DFT results

At the ωB97M-V/SMD//B3LYP-D4 with no outer waters level, aqueous-phase [Sn(OH)3(H2O)3]+ (octahedral, spin multiplicity 1) shows a minimum Sn–OH Wiberg bond order of 0.64, a max. WBI(Sn–OH) of 0.66, a minimum tin–water Wiberg bond index of 0.30 and a WBI_max(Sn–OH₂) of 0.31.